First-principles data

Compound  System  Method  Remark  Thermodynamic transition level ε(0/-1) referenced to the valence band maximum of monoclinic HfO2 [eV]
interstitial H near the interface of monoclinic HfO2(001) on amorphous SiO2  3.2 Å into the amorphous SiO2 from interface 2, bonded to 1 O at charge +1, bonded to 1 Si at charge -1  r2SCAN meta-GGA  one site in one model; a metastable level in HSE06; its depth differs with its charge; the same calculation in HSE06 missed its lab check  2.56